With r2SCAN+rVV10, we obtain for a surface Mg atom (bonded to 5 O, and to F of the adsorbate; level with the adsorbate-free surface's top heavy atom; one of 4 alike) beside intact adsorbed SiF4 on bare MgO(100) (coverage 0.71 per nm²) a d_min(Mg–O) of 2.00 Å, a largest bonded Mg–O distance of 2.25 Å and a surface–adsorbate Mg–F bond length of 2.19 Å.